LAK on r2SCAN geometries gives a Zn atom (bonded to 4 O; 3.24 Å from the defect) at an O vacancy holding one H (charge -1; as H on metal; the missing O was bonded to 1 Ga and 3 Zn; nearest metals Ga at 1.8 Å, Zn at 2.6 Å, Zn at 2.6 Å, Zn at 2.7 Å and Ga at 2.8 Å) in amorphous gallium zinc oxide with an atomic Ga:Zn ratio of 1:1 (remark: such values missed their lab check; a learned potential made the glass; metals trap two of the electrons; includes a lasting rearrangement of the glass; the sign means little, as η is near 1) an electric quadrupole interaction constant C_Q(⁶⁷Zn) of -15.7 MHz.
HSE06 on r2SCAN geometries gives a Zn atom (bonded to 4 O; to 5 O without the defect; 3.01 Å from the defect) at an O vacancy (charge 0; the missing O was bonded to 4 Zn; nearest metals Zn at 1.5 Å, Zn at 1.7 Å, Zn at 2.4 Å, Zn at 2.9 Å and Zn at 3.0 Å) in amorphous Ga-Zn oxide (Ga:Zn = 1:5) (remark: such values missed their lab check; a learned potential made the glass; includes a lasting rearrangement of the glass) an electric quadrupole interaction constant C_Q(⁶⁷Zn) of -10.7 MHz.
r2SCAN predicts that a Zn atom (bonded to 5 O and 1 H; to 5 O without the defect; 1.77 Å from the defect) at interstitial H (charge -1; as H on metal; nearest metals Zn at 1.7 Å, Zn at 1.8 Å, Zn at 2.4 Å, Zn at 3.0 Å and Zn at 3.3 Å) in amorphous indium zinc oxide with an atomic In:Zn ratio of 1:3 (remark: such values missed their lab check; a learned potential made the glass; it may ionize in a larger cell; usually not the lowest form at this charge) has an electric quadrupole interaction constant C_Q(⁶⁷Zn) of 11.2 MHz and an asymmetry parameter η of the electric field gradient tensor of 0.80.
r2SCAN gives a Zn atom (bonded to 4 O; 3.18 Å from the defect) at interstitial H (charge +1; as a hydroxyl; nearest metals Zn at 2.4 Å, Zn at 2.5 Å, In at 2.7 Å, In at 2.7 Å and Zn at 3.0 Å) in amorphous indium zinc oxide with an atomic In:Zn ratio of 1:2 (remark: such values missed their lab check; a learned potential made the glass) an electric quadrupole interaction constant C_Q(⁶⁷Zn) of -22.6 MHz and an asymmetry parameter η of the electric field gradient tensor of 0.70.
r2SCAN gives a Zn atom (bonded to 4 O; 2.53 Å from the defect) at interstitial H (charge +1; as a hydroxyl; nearest metals Ga at 2.4 Å, Zn at 2.4 Å, Zn at 2.5 Å, Zn at 2.9 Å and Zn at 3.0 Å) in amorphous Ga-Zn oxide (Ga:Zn = 1:2) (remark: such values missed their lab check; a learned potential made the glass; includes a lasting rearrangement of the glass) an electric quadrupole interaction constant C_Q(⁶⁷Zn) of 23.1 MHz and an asymmetry parameter η of the electric field gradient tensor of 0.53.
HSE06 on r2SCAN geometries predicts that a Zn atom (bonded to 3 O; to 4 O without the defect; 1.87 Å from the defect) at an O vacancy holding one H (charge -1; as H on metal; the missing O was bonded to 1 In and 3 Zn; nearest metals Zn at 1.6 Å, Zn at 1.9 Å, In at 2.1 Å, Zn at 2.5 Å and Zn at 3.1 Å) in amorphous In-Zn oxide (In:Zn = 1:5) (remark: such values missed their lab check; a learned potential made the glass; it may ionize in a larger cell; metals trap two of the electrons, and in HSE06 such forms are almost never as stable as charge +1; the sign means little, as η is near 1) has an electric quadrupole interaction constant C_Q(⁶⁷Zn) of -26.0 MHz.
HSE06 on r2SCAN geometries gives a Zn atom (bonded to 4 O; 3.66 Å from the defect) (the higher in coupling of 2 such) at an O vacancy holding one H (charge -1; as H on metal; the missing O was bonded to 1 In and 2 Zn; nearest metals Zn at 1.7 Å, Zn at 1.9 Å, In at 2.1 Å, Zn at 3.3 Å and Zn at 3.5 Å) in amorphous indium zinc oxide with an atomic In:Zn ratio of 1:1 (remark: such values missed their lab check; a learned potential made the glass; it may ionize in a larger cell; metals trap two of the electrons, and in HSE06 such forms are almost never as stable as charge +1) an electric quadrupole interaction constant C_Q(⁶⁷Zn) of -14.9 MHz.